DFT results

| formula | space group | case | method | DOS near E_F (about ±0.2 eV) [states/eV per atom] | spin polarization near the Fermi level [%] |
|---|---|---|---|---|---|
| Sc₃TiO | Pm-3m | in the Sc₃SnO lattice | r²SCAN | 0.820 | -39.59 |